## ordered GeAs0.5P0.5, 2D sheet
DFT-PBE results
remark: doubtful
electron affinity: 3.85 eV

## ordered InTe0.25Se0.25S0.5, 2D sheet
DFT-PBEsol results
remark: doubtful
electron affinity: 4.21 eV

## GeS, 2D sheet
DFT (LDA) results
electron affinity: 3.54 eV

## ordered Mg0.5Cd0.5Cl2, 2D sheet, uniaxial strain ε_yy = +1%, y in-plane and ⊥ shortest lattice vector
PBE+D3(BJ) results
electron affinity: 3.50 eV

## TiSnS4, 2D sheet, constrained to the ZrSnS4 lattice
DFT-PBE results
electron affinity: 6.34 eV

## SnSe2, 2D sheet
DFT-r2SCAN results
electron affinity: 5.24 eV

## CdCl2, 2D sheet
PBE+D3(BJ) results
electron affinity: 3.93 eV

## GaSe, 2D sheet, ε_biax = +2.25% in plane
PBE0@PBE results
electron affinity: 3.59 eV

## PbTiBr6, 2D sheet, uniaxial strain ε_xx = +1.6%, x ∥ shortest lattice vector
DFT-HSE06 results
electron affinity: 4.80 eV

## PbCl2, 2D sheet, constrained to the PbBr2 lattice
HSE06@PBE results
electron affinity: 3.98 eV

## Hf2ZrS2Se4, sheet, -1% biaxial strain in its plane
HSE06@PBE results
electron affinity: 4.71 eV

## MoS2, sheet
DFT-HSE06 results
electron affinity: 4.00 eV

## ordered W0.5Mo0.5Se2, 2D sheet, ε_biax = +3% in plane
rSCAN results
electron affinity: 4.39 eV

## Y2Se3, 2D sheet, constrained to the Bi2Se3 lattice
HSE06@PBE results
electron affinity: 4.15 eV

## BiSb3Se2Te4, sheet
DFT (LDA) results
electron affinity: 4.79 eV

## ordered TiS1.5Se0.5, 2D sheet
RPBE results
electron affinity: 5.82 eV